Crystal, Symmetry, Theory, Resistivity times mean free path along worst axis [×10⁻¹⁶ Ω m²]
Y4NiTeSe2, P2/m, r2SCAN+rVV10, 33.6
Ti6SnSb, Amm2, r²SCAN, 36.0
Rh4IrPt4, I4/mmm, r²SCAN, 4.31
Pd2Hg5, P4/mbm, r²SCAN, 14.8